molybdenum oxide Mo2O3 in R-3c by HSE12s → DOS near EF (about ±0.2 eV) 0.111 states/eV per atom
TaAu in Cmme by WC+SOC → DOS near EF (about ±0.2 eV) 0.733 states/eV per atom, Fermi-surface average of vF 4.744 10⁵ m/s
intermetallic ScNi4Cu in F-43m, at 6 GPa by DFT-LDA → DOS near EF (about ±0.2 eV) 0.964 states/eV per atom
Ti2Mo in I4/mmm by HSE06 hybrid DFT → DOS near EF (about ±0.2 eV) 1.101 states/eV per atom, Fermi-surface average of vF 3.563 10⁵ m/s
intermetallic Pd3AgCu2 in P-3m1, +1.2% [11-20]/[0001] shear strain by r²SCAN+SOC → DOS near EF (about ±0.2 eV) 0.448 states/eV per atom
Nb3Ir2NiZnAl2 in Amm2 by DFT (PBEsol) → DOS near EF (about ±0.2 eV) 0.465 states/eV per atom, G_VRH 93.36 GPa, Hill Young's modulus EH 244.0 GPa, νH 0.306, longitudinal sound speed in the polycrystalline material 5.665 km/s, isotropic aggregate VS 2.992 km/s
IrB in P63/mmc by DFT-LDA → DOS near EF (about ±0.2 eV) 0.148 states/eV per atom
calcium germanide CaGe in Cmcm by r²SCAN-L → DOS near EF (about ±0.2 eV) 0.404 states/eV per atom